DFT (PBE) run on hexagonal close-packed Nb finished: density of electronic states g(E) within roughly 0.2 eV on either side of the Fermi level = 1.408 states/eV per atom
DFT-LDA run on TiAl (P6̄m2, hexagonal), biaxially strained by +2% in the (0001) plane finished: volume per atom = 16.1 Å³ per atom
DFT (PBEsol) run on LiAsCr4O8 (I-4m2), -1% biaxial strain in the (001) plane finished: c lattice constant = 8.281 Å, crystallographic density D_x = 4.800 g/cm³, average nearest-neighbor distance = 1.972 Å, shortest Li–X distance (X in the first shell) = 1.972 Å, distance from lithium to the furthest atom in its first coordination sphere = 1.972 Å, perpendicular strain ε_⊥ along the (001) normal = 1.368 %
r2SCAN meta-GGA run on body-centered cubic Mo finished: density of electronic states g(E) within roughly 0.2 eV on either side of the Fermi level = 0.565 states/eV per atom, mean Fermi velocity ⟨v_F⟩ = 8.281 10⁵ m/s, Hill-averaged shear modulus G_H = 125.9 GPa, Hill-averaged Young's modulus = 327.4 GPa, second-order elastic constant C11 = 492.8 GPa, second-order elastic constant C12 = 163.3 GPa [expt.: shear modulus = 125.6 GPa (bcc, polycrystal, 293 K), Young's modulus = 325 GPa (bcc), C11 = 463.7 GPa (single crystal, 273 K), C12 = 174 GPa (cubic, single crystal)]